Calculated properties

Calculations on ordered Hf0.75Ti0.25Sn2 (P422) with r²SCAN+D3(BJ)-ATM (remark: doubtful: the cell and its end members may not have kept one structure) yield an energy of mixing ΔE_mix (reference states: HfSn2 and TiSn2, both in space group I4/mcm) of 3.990 meV/atom.